DFT results

Ge<sub>2</sub>HfSi<sub>2</sub>Ti [F222], (110) face, 8.7 Å thin film by r²SCAN+SOC (remark: doubtful: it includes the strain energy of another functional's geometry) → surface energy 1.91 J/m2